Calculated properties

the reaction Mo((CH3)3CN)2(N(CH3)2)2* → Mo((CH3)3CN)(N(CH3)2)2* + (CH3)3CN* on Mo(110) by optB88-vdW//rev-vdW-DF2 (remark: this method puts whole depositions too far uphill) => ΔE_r (each adsorbed species calculated separately) -1.67 eV